Relaxed structures from a DFT study of S substituting for Ti at the coincidence interface of C54 TiSi2(001) with N-terminated TiN(111)

They can include metastable forms and reference structures, such as a clean host or a free molecule. Learned potentials proposed many of the starting structures, and made any amorphous part.

A slab (N76Si80Ti97), relaxed in r2SCAN with the first 59 atoms held:
253
Lattice="11.873 4.1324 0 2.3153 12.3972 0 0 0 33.91" pbc="T T F"
Ti 6.746 12.921 12.448
Ti 1.578 0.713 12.522
Ti 6.043 2.951 12.542
Ti 7.681 5.336 12.515
Ti 4.798 5.538 12.549
Ti 12.162 7.48 12.549
Ti 9.275 7.725 12.517
Ti 6.421 7.929 12.505
Ti 3.5 8.15 12.505
Ti 7.993 10.312 12.549
Ti 5.175 10.5 12.481
Ti 3.167 3.127 12.57
Ti 10.599 5.1 12.567
Ti 1.856 5.755 12.616
Ti 10.864 10.109 12.579
Ti 2.295 10.737 12.608
Ti 12.488 12.507 12.615
Ti 9.603 12.75 12.583
Ti 11.27 15.127 12.567
N 4.554 2.164 13.589
N 1.678 2.338 13.645
N 10.671 6.753 13.614
N 7.794 7.007 13.595
N 2.052 7.411 13.627
N 6.182 4.607 13.705
N 6.521 9.55 13.667
N 10.901 11.841 13.749
N 5.36 12.186 13.702
N 9.073 4.479 13.825
N 9.327 9.389 13.814
N 3.772 9.729 13.78
N 8.017 12.063 13.768
N 2.46 12.357 13.805
N 9.78 14.42 13.758
N 12.162 9.112 13.855
N 12.675 14.261 13.866
N 3.288 4.793 14.218
N 4.884 7.175 14.187
Si 6.691 12.444 15.05
Si 4.202 8.616 15.145
Ti 4.228 11.303 15.128
Ti 9.151 11.1 15.164
Ti 4.386 2.995 15.349
Si 9.044 5.598 15.298
Si 4.327 5.831 15.348
Ti 6.818 7.095 15.321
Ti 11.35 15.359 15.311
Si 1.913 1.937 15.376
Si 6.701 4.378 15.406
Ti 11.506 7.205 15.37
Si 9.211 8.439 15.38
Si 6.61 9.917 15.395
Si 11.436 12.152 15.444
Si 13.279 13.705 15.445
Si 9.079 14.273 15.39
Si 11.72 4.642 15.452
Ti 1.909 7.104 15.523
Si 11.635 9.757 15.483
Si 2.072 4.324 15.581
N 0.057 0.026 6.52
N 4.558 2.206 6.512
N 1.672 2.425 6.52
N 9.057 4.37 6.523
N 6.173 4.591 6.523
N 3.288 4.813 6.53
N 10.67 6.77 6.522
N 7.788 6.982 6.512
N 4.9 7.196 6.518
N 2.019 7.417 6.542
N 12.283 9.168 6.538
N 9.408 9.379 6.518
N 6.522 9.592 6.504
N 3.632 9.807 6.517
N 11.026 11.769 6.539
N 8.145 11.99 6.509
N 5.254 12.208 6.5
N 12.634 14.158 6.536
N 9.763 14.379 6.526
Ti 3.053 1.477 7.331
Ti 12.047 5.822 7.35
Ti 9.166 6.039 7.343
Ti 6.284 6.261 7.342
Ti 7.902 8.651 7.332
Ti 5.017 8.867 7.333
Ti 9.516 11.044 7.347
Ti 6.635 11.263 7.318
Ti 3.754 11.476 7.332
Ti 8.251 13.658 7.337
Ti 7.549 3.651 7.351
Ti 4.666 3.869 7.351
Ti 1.787 4.086 7.361
Ti 3.4 6.478 7.363
Ti 10.783 8.431 7.354
Ti 2.137 9.083 7.37
Ti 12.395 10.827 7.383
Ti 11.133 13.433 7.368
Ti 12.748 15.825 7.355
N 1.559 0.751 8.874
N 6.064 2.924 8.875
N 3.172 3.152 8.881
N 10.56 5.099 8.886
N 7.686 5.311 8.88
N 4.786 5.532 8.894
N 1.904 5.752 8.906
N 12.167 7.501 8.886
N 9.288 7.712 8.881
N 6.401 7.917 8.867
N 3.519 8.138 8.885
N 10.9 10.106 8.911
N 8.028 10.32 8.868
N 5.136 10.539 8.858
N 2.256 10.748 8.89
N 12.513 12.495 8.912
N 9.646 12.714 8.892
N 6.759 12.938 8.865
N 11.265 15.103 8.901
Ti 4.561 2.233 10.019
Ti 1.671 2.424 10.043
Ti 9.066 4.371 10.035
Ti 10.676 6.762 10.038
Ti 7.778 6.968 10.024
Ti 4.896 7.192 10.023
Ti 9.405 9.376 10.03
Ti 6.518 9.588 10.017
Ti 3.638 9.8 10.036
Ti 8.145 11.987 10.008
Ti 5.249 12.2 9.986
Ti 9.763 14.391 10.037
Ti 6.174 4.596 10.07
Ti 3.294 4.816 10.069
Ti 2.022 7.402 10.096
Ti 12.288 9.165 10.065
Ti 11.026 11.773 10.091
Ti 2.378 12.409 10.06
Ti 12.65 14.152 10.068
N 6.644 11.252 11.228
N 3.058 1.486 11.259
N 7.569 3.651 11.299
N 4.665 3.881 11.309
N 1.793 4.089 11.321
N 12.067 5.813 11.29
N 9.186 6.041 11.294
N 6.273 6.253 11.291
N 3.397 6.466 11.327
N 10.784 8.451 11.298
N 7.893 8.651 11.267
N 5.026 8.847 11.255
N 2.135 9.081 11.328
N 9.498 11.059 11.322
N 3.772 11.46 11.295
N 11.13 13.45 11.332
N 8.259 13.67 11.264
N 12.772 15.82 11.328
N 12.388 10.828 11.353
Ti 3.1 9.138 17.392
Ti 7.896 9.147 17.435
Si 7.866 11.899 17.394
Ti 5.549 13.334 17.384
Ti 10.246 13.301 17.442
Ti 10.286 5.037 17.464
Ti 5.534 5.082 17.514
Si 3.245 6.425 17.55
Si 5.498 7.803 17.524
Si 10.278 10.537 17.497
Si 5.511 10.632 17.463
Si 3.064 11.845 17.457
Si 12.647 14.768 17.523
Si 0.855 2.332 17.591
Si 5.583 2.355 17.588
Si 3.197 3.665 17.577
Si 7.854 3.656 17.565
Si 7.982 6.453 17.578
Si 10.252 7.736 17.55
Ti 12.713 9.166 17.648
Si 12.587 11.848 17.685
Ti 0.79 0.865 19.622
Si 10.291 6.454 19.634
Ti 10.326 9.175 19.614
Si 3.22 10.534 19.609
Si 7.958 10.565 19.55
Si 5.481 11.925 19.558
Si 10.253 11.904 19.61
Ti 7.862 13.284 19.618
Si 3.193 2.304 19.666
Si 0.828 3.569 19.716
Si 5.477 3.649 19.724
Si 10.195 3.672 19.662
Ti 3.186 5.043 19.676
Ti 7.871 5.054 19.739
Si 5.545 6.512 19.72
Si 3.164 7.77 19.679
Si 7.864 7.777 19.672
Ti 5.55 9.207 19.653
Si 12.781 10.584 19.743
Ti 12.639 13.346 19.664
Si 10.247 14.71 19.682
Si 11.38 5.603 21.672
Si 2.116 8.677 21.713
Si 11.605 8.655 21.651
Si 9.11 9.831 21.698
Ti 6.761 11.233 21.665
Si 4.37 12.567 21.692
Si 6.519 13.837 21.705
Ti 13.843 15.391 21.73
Ti 11.519 11.296 21.773
Si 9.097 12.596 21.758
Si 11.415 13.992 21.82
Ti 6.691 2.964 21.913
Si 9.1 4.374 21.867
Si 4.373 4.584 21.885
Si 2.048 5.548 21.901
Si 6.634 5.793 21.912
Ti 9.111 7.071 21.865
Si 6.788 8.555 21.859
Si 4.355 9.872 21.857
Ti 1.962 2.946 21.982
Ti 4.294 7.173 22.047
Si 4.31 2.888 23.494
Si 11.222 7.217 23.507
Si 1.89 7.344 23.649
Si 11.81 9.876 23.746
Si 11.665 4.442 23.817
Si 6.902 4.58 23.944
Si 9.077 8.633 23.946
Si 6.959 10.065 23.914
Ti 9.445 11.085 23.863
Ti 4.527 11.447 23.911
Si 9.188 13.58 23.942
Si 11.42 12.719 23.972
Si 13.757 14.412 24.004
Ti 11.314 15.351 24.015
Si 9.248 5.593 24.113
Ti 6.898 7.215 24.099
Si 4.867 8.897 24.136
Ti 2.792 4.88 24.384
Si 1.262 2.881 24.887
Si 7.644 12.152 25.442
Ti 5.889 2.804 25.501
Ti 3.598 7.28 25.553
Si 1.144 0.629 25.708
Si 5.318 5.334 25.705
Ti 11.123 8.752 25.74
Si 3.369 9.943 25.774
Ti 12.829 13.207 26.029
Ti 10.613 3.884 26.115
Si 8.544 7.862 26.133
Si 11.002 11.438 26.099
Ti 7.925 5.202 26.191
Si 1.331 6.39 26.156
Si 8.951 10.361 26.533
Si 10.335 6.399 26.582
Si 10.69 14.98 26.567
Ti 6.415 3.819 27.689

A slab (N76SSi80Ti96), relaxed in r2SCAN with the first 59 atoms held:
253
Lattice="11.873 4.1324 0 2.3153 12.3972 0 0 0 33.91" pbc="T T F"
Ti 6.746 12.921 12.448
Ti 1.578 0.713 12.522
Ti 6.043 2.951 12.542
Ti 7.681 5.336 12.515
Ti 4.798 5.538 12.549
Ti 12.162 7.48 12.549
Ti 9.275 7.725 12.517
Ti 6.421 7.929 12.505
Ti 3.5 8.15 12.505
Ti 7.993 10.312 12.549
Ti 5.175 10.5 12.481
Ti 3.167 3.127 12.57
Ti 10.599 5.1 12.567
Ti 1.856 5.755 12.616
Ti 10.864 10.109 12.579
Ti 2.295 10.737 12.608
Ti 12.488 12.507 12.615
Ti 9.603 12.75 12.583
Ti 11.27 15.127 12.567
N 4.554 2.164 13.589
N 1.678 2.338 13.645
N 10.671 6.753 13.614
N 7.794 7.007 13.595
N 2.052 7.411 13.627
N 6.182 4.607 13.705
N 6.521 9.55 13.667
N 10.901 11.841 13.749
N 5.36 12.186 13.702
N 9.073 4.479 13.825
N 9.327 9.389 13.814
N 3.772 9.729 13.78
N 8.017 12.063 13.768
N 2.46 12.357 13.805
N 9.78 14.42 13.758
N 12.162 9.112 13.855
N 12.675 14.261 13.866
N 3.288 4.793 14.218
N 4.884 7.175 14.187
Si 6.691 12.444 15.05
Si 4.202 8.616 15.145
Ti 4.228 11.303 15.128
Ti 9.151 11.1 15.164
Ti 4.386 2.995 15.349
Si 9.044 5.598 15.298
Si 4.327 5.831 15.348
Ti 6.818 7.095 15.321
Ti 11.35 15.359 15.311
Si 1.913 1.937 15.376
Si 6.701 4.378 15.406
Ti 11.506 7.205 15.37
Si 9.211 8.439 15.38
Si 6.61 9.917 15.395
Si 11.436 12.152 15.444
Si 13.279 13.705 15.445
Si 9.079 14.273 15.39
Si 11.72 4.642 15.452
Ti 1.909 7.104 15.523
Si 11.635 9.757 15.483
Si 2.072 4.324 15.581
N 0.057 0.026 6.52
N 4.558 2.206 6.512
N 1.672 2.425 6.52
N 9.057 4.37 6.523
N 6.173 4.591 6.523
N 3.288 4.813 6.53
N 10.67 6.77 6.522
N 7.788 6.981 6.512
N 4.901 7.196 6.518
N 2.019 7.417 6.542
N 12.283 9.168 6.538
N 9.409 9.379 6.519
N 6.522 9.592 6.504
N 3.632 9.807 6.517
N 11.026 11.769 6.539
N 8.145 11.99 6.509
N 5.254 12.208 6.5
N 12.634 14.158 6.536
N 9.763 14.379 6.526
Ti 3.053 1.476 7.331
Ti 12.047 5.822 7.35
Ti 9.166 6.039 7.343
Ti 6.284 6.261 7.342
Ti 7.902 8.651 7.333
Ti 5.017 8.867 7.333
Ti 9.516 11.044 7.348
Ti 6.636 11.263 7.318
Ti 3.754 11.476 7.332
Ti 8.251 13.658 7.337
Ti 7.55 3.651 7.351
Ti 4.667 3.869 7.351
Ti 1.787 4.086 7.361
Ti 3.4 6.478 7.363
Ti 10.783 8.431 7.354
Ti 2.137 9.083 7.37
Ti 12.396 10.827 7.383
Ti 11.133 13.433 7.368
Ti 12.748 15.825 7.355
N 1.56 0.751 8.874
N 6.064 2.924 8.876
N 3.172 3.152 8.881
N 10.56 5.099 8.886
N 7.687 5.311 8.88
N 4.786 5.532 8.894
N 1.904 5.752 8.906
N 12.167 7.501 8.886
N 9.288 7.712 8.881
N 6.401 7.917 8.867
N 3.519 8.138 8.885
N 10.9 10.106 8.911
N 8.029 10.32 8.868
N 5.136 10.539 8.858
N 2.256 10.748 8.89
N 12.513 12.495 8.912
N 9.646 12.714 8.892
N 6.759 12.937 8.865
N 11.266 15.103 8.901
Ti 4.561 2.233 10.02
Ti 1.671 2.424 10.042
Ti 9.066 4.371 10.035
Ti 10.676 6.762 10.038
Ti 7.778 6.968 10.024
Ti 4.897 7.191 10.023
Ti 9.405 9.376 10.03
Ti 6.518 9.589 10.017
Ti 3.638 9.8 10.035
Ti 8.146 11.987 10.008
Ti 5.25 12.2 9.986
Ti 9.763 14.391 10.037
Ti 6.175 4.596 10.07
Ti 3.294 4.815 10.069
Ti 2.022 7.401 10.095
Ti 12.288 9.165 10.065
Ti 11.026 11.773 10.091
Ti 2.378 12.409 10.06
Ti 12.65 14.153 10.068
N 6.644 11.252 11.228
N 3.058 1.486 11.259
N 7.57 3.651 11.299
N 4.665 3.881 11.309
N 1.794 4.089 11.32
N 12.067 5.813 11.29
N 9.186 6.041 11.294
N 6.272 6.252 11.291
N 3.397 6.466 11.327
N 10.784 8.45 11.298
N 7.893 8.651 11.267
N 5.026 8.847 11.256
N 2.135 9.08 11.327
N 9.499 11.059 11.322
N 3.772 11.46 11.295
N 11.13 13.45 11.332
N 8.259 13.67 11.264
N 12.772 15.82 11.328
N 12.388 10.828 11.353
Ti 3.101 9.144 17.369
Si 3.077 11.861 17.448
Si 7.858 11.892 17.426
Ti 5.546 13.327 17.419
Ti 10.284 5.04 17.451
Ti 5.531 5.081 17.509
Si 3.239 6.42 17.531
Si 5.505 7.815 17.495
Ti 7.898 9.166 17.453
Si 10.281 10.533 17.52
Si 5.535 10.662 17.491
Ti 10.238 13.294 17.455
Si 12.652 14.772 17.509
Si 0.855 2.337 17.596
Si 5.585 2.342 17.585
Si 3.193 3.643 17.582
Si 7.854 3.648 17.555
Si 7.987 6.46 17.561
Si 10.259 7.743 17.564
Ti 12.718 9.175 17.652
Si 12.577 11.847 17.686
Si 3.215 10.555 19.547
Ti 0.833 0.851 19.626
Si 10.195 3.674 19.628
Ti 3.189 5.053 19.647
Si 10.335 6.425 19.642
Si 3.179 7.779 19.618
Ti 5.542 9.19 19.637
Ti 10.297 9.172 19.649
Si 7.913 10.592 19.64
Si 10.238 11.893 19.641
Ti 7.876 13.29 19.644
Si 3.217 2.273 19.713
Si 0.834 3.58 19.712
Si 5.472 3.64 19.704
Ti 7.885 5.057 19.709
Si 5.545 6.51 19.696
Si 7.879 7.778 19.652
Si 5.484 11.917 19.681
Ti 12.621 13.354 19.655
Si 10.231 14.718 19.681
Si 12.761 10.593 19.763
Si 2.162 8.697 21.621
Si 11.418 5.489 21.692
Si 11.59 8.618 21.665
Si 4.314 9.97 21.737
Ti 13.771 15.346 21.692
Si 9.12 4.374 21.827
Si 4.375 4.611 21.843
Si 2.036 5.505 21.843
Ti 9.13 7.084 21.807
Si 6.817 8.525 21.814
Si 9.089 9.811 21.784
Ti 11.505 11.263 21.842
Si 4.282 12.505 21.85
Si 9.065 12.549 21.784
Si 6.594 13.753 21.771
Si 11.384 14.022 21.809
Ti 1.977 2.885 21.933
Ti 6.68 3.005 21.919
Si 6.66 5.823 21.855
Ti 6.715 11.173 21.949
Ti 4.319 7.216 22.008
Si 11.445 7.057 23.428
Si 4.161 2.969 23.489
Si 1.848 7.307 23.463
Si 9.203 13.712 23.846
Si 11.358 4.188 23.935
Si 6.856 4.675 23.915
Si 9.296 8.516 23.942
Si 5.205 9.283 23.874
Si 11.827 9.759 23.868
Si 1.892 9.99 23.916
Ti 9.5 11.126 23.921
Si 9.175 5.633 24.007
Si 11.576 12.781 23.956
Ti 6.951 7.26 24.092
Ti 5.565 13.013 24.071
Ti 11.284 15.399 24.051
Ti 2.939 5.128 24.256
Si 7.383 9.954 24.532
Si 1.841 2.785 24.636
Ti 3.357 7.983 25.309
Ti 5.756 2.969 25.372
Si 5.282 5.654 25.535
Si 1.14 0.409 25.605
Si 3.583 10.426 25.642
Si 7.675 12.798 25.598
Ti 11.56 8.148 25.709
Si 9.157 7.265 25.956
Ti 10.213 12.88 26.05
Ti 7.901 5.157 26.203
Si 12.724 12.162 26.218
Si 10.918 10.469 26.324
Ti 12.79 14.815 26.297
Si 8.51 10.801 26.55
Si 7.952 2.794 26.631
Si 11.466 5.86 26.772
S 10.027 4.5 27.645

A slab (N76Si80Ti97), relaxed in r2SCAN with the first 59 atoms held:
253
Lattice="11.873 4.1324 0 2.3153 12.3972 0 0 0 33.91" pbc="T T F"
Ti 6.746 12.921 12.448
Ti 1.578 0.713 12.522
Ti 6.043 2.951 12.542
Ti 7.681 5.336 12.515
Ti 4.798 5.538 12.549
Ti 12.162 7.48 12.549
Ti 9.275 7.725 12.517
Ti 6.421 7.929 12.505
Ti 3.5 8.15 12.505
Ti 7.993 10.312 12.549
Ti 5.175 10.5 12.481
Ti 3.167 3.127 12.57
Ti 10.599 5.1 12.567
Ti 1.856 5.755 12.616
Ti 10.864 10.109 12.579
Ti 2.295 10.737 12.608
Ti 12.488 12.507 12.615
Ti 9.603 12.75 12.583
Ti 11.27 15.127 12.567
N 4.554 2.164 13.589
N 1.678 2.338 13.645
N 10.671 6.753 13.614
N 7.794 7.007 13.595
N 2.052 7.411 13.627
N 6.182 4.607 13.705
N 6.521 9.55 13.667
N 10.901 11.841 13.749
N 5.36 12.186 13.702
N 9.073 4.479 13.825
N 9.327 9.389 13.814
N 3.772 9.729 13.78
N 8.017 12.063 13.768
N 2.46 12.357 13.805
N 9.78 14.42 13.758
N 12.162 9.112 13.855
N 12.675 14.261 13.866
N 3.288 4.793 14.218
N 4.884 7.175 14.187
Si 6.691 12.444 15.05
Si 4.202 8.616 15.145
Ti 4.228 11.303 15.128
Ti 9.151 11.1 15.164
Ti 4.386 2.995 15.349
Si 9.044 5.598 15.298
Si 4.327 5.831 15.348
Ti 6.818 7.095 15.321
Ti 11.35 15.359 15.311
Si 1.913 1.937 15.376
Si 6.701 4.378 15.406
Ti 11.506 7.205 15.37
Si 9.211 8.439 15.38
Si 6.61 9.917 15.395
Si 11.436 12.152 15.444
Si 13.279 13.705 15.445
Si 9.079 14.273 15.39
Si 11.72 4.642 15.452
Ti 1.909 7.104 15.523
Si 11.635 9.757 15.483
Si 2.072 4.324 15.581
N 0.057 0.026 6.519
N 4.558 2.206 6.512
N 1.672 2.425 6.52
N 9.057 4.371 6.523
N 6.173 4.591 6.523
N 3.288 4.814 6.53
N 10.67 6.77 6.522
N 7.788 6.982 6.512
N 4.9 7.196 6.518
N 2.019 7.418 6.542
N 12.283 9.168 6.538
N 9.408 9.379 6.518
N 6.522 9.592 6.504
N 3.632 9.807 6.517
N 11.026 11.77 6.539
N 8.145 11.99 6.509
N 5.254 12.208 6.5
N 12.634 14.158 6.536
N 9.763 14.379 6.526
Ti 3.053 1.477 7.331
Ti 12.047 5.822 7.349
Ti 9.166 6.039 7.343
Ti 6.284 6.261 7.342
Ti 7.902 8.651 7.332
Ti 5.017 8.867 7.333
Ti 9.516 11.044 7.347
Ti 6.635 11.263 7.318
Ti 3.754 11.476 7.332
Ti 8.251 13.659 7.337
Ti 7.549 3.651 7.351
Ti 4.666 3.87 7.351
Ti 1.787 4.086 7.361
Ti 3.4 6.478 7.363
Ti 10.783 8.431 7.354
Ti 2.137 9.083 7.37
Ti 12.395 10.827 7.383
Ti 11.133 13.433 7.368
Ti 12.748 15.825 7.355
N 1.559 0.751 8.874
N 6.064 2.924 8.876
N 3.171 3.153 8.88
N 10.56 5.099 8.886
N 7.686 5.312 8.88
N 4.786 5.532 8.894
N 1.904 5.752 8.906
N 12.167 7.501 8.886
N 9.288 7.712 8.881
N 6.401 7.917 8.867
N 3.518 8.138 8.885
N 10.9 10.107 8.91
N 8.028 10.321 8.868
N 5.136 10.54 8.858
N 2.256 10.748 8.89
N 12.513 12.495 8.912
N 9.646 12.714 8.891
N 6.759 12.938 8.865
N 11.265 15.103 8.9
Ti 4.561 2.234 10.019
Ti 1.671 2.424 10.042
Ti 9.066 4.371 10.034
Ti 10.676 6.762 10.038
Ti 7.777 6.968 10.024
Ti 4.897 7.192 10.024
Ti 9.405 9.376 10.03
Ti 6.517 9.589 10.017
Ti 3.638 9.8 10.036
Ti 8.145 11.988 10.008
Ti 5.249 12.2 9.986
Ti 9.763 14.391 10.037
Ti 6.174 4.596 10.071
Ti 3.294 4.816 10.069
Ti 2.022 7.401 10.095
Ti 12.288 9.165 10.064
Ti 11.026 11.773 10.091
Ti 2.378 12.409 10.06
Ti 12.65 14.153 10.068
N 6.644 11.252 11.228
N 3.058 1.486 11.259
N 7.57 3.651 11.299
N 4.665 3.881 11.309
N 1.793 4.089 11.32
N 12.067 5.813 11.29
N 9.186 6.041 11.294
N 6.272 6.252 11.292
N 3.397 6.466 11.327
N 10.784 8.451 11.298
N 7.893 8.651 11.267
N 5.026 8.847 11.256
N 2.134 9.081 11.327
N 9.499 11.059 11.322
N 3.772 11.46 11.295
N 11.13 13.45 11.332
N 8.259 13.67 11.263
N 12.772 15.82 11.328
N 12.388 10.828 11.353
Ti 3.099 9.15 17.367
Si 3.079 11.875 17.449
Si 7.857 11.882 17.435
Ti 5.549 13.329 17.407
Ti 10.284 5.039 17.459
Ti 5.53 5.077 17.498
Si 3.241 6.437 17.528
Si 5.505 7.822 17.48
Ti 7.898 9.166 17.456
Si 10.288 10.523 17.53
Si 5.534 10.668 17.482
Ti 10.237 13.285 17.451
Si 12.651 14.764 17.518
Si 0.857 2.339 17.604
Si 5.587 2.321 17.576
Si 3.193 3.639 17.579
Si 7.854 3.636 17.554
Si 7.988 6.455 17.555
Si 10.264 7.762 17.574
Ti 12.72 9.175 17.655
Si 12.572 11.852 17.688
Si 3.188 10.577 19.54
Ti 0.839 0.864 19.645
Si 10.203 3.664 19.647
Ti 3.183 5.066 19.622
Si 10.304 6.438 19.637
Si 5.551 6.526 19.647
Si 3.144 7.801 19.638
Si 7.908 7.766 19.645
Ti 5.543 9.196 19.606
Si 10.216 11.876 19.644
Si 3.218 2.271 19.715
Si 0.83 3.595 19.73
Si 5.482 3.636 19.669
Ti 7.899 5.043 19.702
Ti 10.29 9.181 19.694
Si 7.933 10.578 19.676
Si 5.484 11.901 19.657
Ti 7.873 13.274 19.654
Ti 12.616 13.346 19.681
Si 10.255 14.701 19.676
Si 12.753 10.595 19.763
Si 11.379 5.549 21.658
Si 11.593 8.618 21.709
Si 2.136 8.729 21.698
Si 4.285 9.988 21.662
Si 4.394 4.654 21.752
Si 2.052 5.53 21.837
Si 6.65 5.807 21.797
Si 6.813 8.504 21.759
Ti 11.495 11.286 21.837
Si 9.032 12.467 21.818
Si 6.594 13.743 21.774
Si 11.381 13.98 21.845
Ti 13.78 15.382 21.751
Ti 1.968 2.906 21.941
Ti 6.687 2.984 21.864
Si 9.111 4.343 21.858
Ti 9.128 7.071 21.86
Si 9.092 9.772 21.918
Si 4.309 12.511 21.872
Ti 4.346 7.22 21.953
Ti 6.669 11.149 21.971
Si 4.497 3.057 23.364
Si 11.296 7.072 23.494
Si 1.995 7.306 23.525
Si 0.37 0.331 23.716
Si 5.205 9.243 23.701
Si 6.889 4.645 23.823
Si 12.013 9.864 23.806
Si 9.106 13.671 23.832
Ti 6.912 7.187 23.979
Si 11.472 12.726 24.037
Ti 3.005 1.169 24.076
Si 9.195 5.548 24.065
Si 9.284 8.402 24.14
Ti 9.501 11.036 24.125
Si 13.729 14.395 24.066
Ti 11.171 15.297 24.068
Ti 2.944 4.954 24.233
Si 7.319 9.807 24.406
Si 1.438 2.959 24.988
Ti 3.777 7.95 25.219
Ti 5.894 3.042 25.444
Si 5.183 5.667 25.464
Si 7.323 13.055 25.574
Ti 11.379 8.56 25.733
Ti 10.58 4.147 25.909
Si 3.679 12.805 25.85
Ti 7.657 5.21 26.121
Si 11.804 11.206 26.132
Ti 9.831 12.943 26.103
Si 3.038 10.412 26.189
Ti 12.583 13.658 26.205
Si 9.607 6.743 26.266
Si 7.7 10.958 26.432
Si 10.683 15.284 26.694
Si 9.827 10.253 26.832
Si 11.884 6.297 26.925
